We ran HSE06 on a Sr2Mn3As2O2(100) slab in I4/mmm (7.8 Å film) and found that its theoretical VBM–CBM gap is 0.0 eV.
We ran optB88-vdW on the (001) surface of CaIrGa4 in Pmma (13.8 Å film) and found that its theoretical VBM–CBM gap is 0.0 eV.
We ran r2SCAN on the (11-20) surface of Ni3Ag3Sn2 in R-3m (6.5 Å film) and found that its theoretical VBM–CBM gap is 0.0 eV.
When a (101) surface slab of Th2Ge (about 12 Å thick, with Sn for the outermost Ge) is calculated with HSE06, the theoretical VBM–CBM gap is 0.0 eV.
When a CaMgGe(100) slab in Pnma (11.1 Å film) is calculated with HSE03+SOC, the theoretical VBM–CBM gap is 0.3 eV.
We ran HSE12s on a (010) surface slab of TaRu (about 10 Å thick, with Ni for the outermost Ru) and found that its theoretical VBM–CBM gap is 0.0 eV.
When Ba2CN2BrI in P1 is calculated with DD-r2SCANH, the theoretical VBM–CBM gap is 6.1 eV.
We ran r2SCAN on a Ti4FeRh(101) slab in P4/mmm (11.4 Å film) and found that its theoretical VBM–CBM gap is 0.0 eV.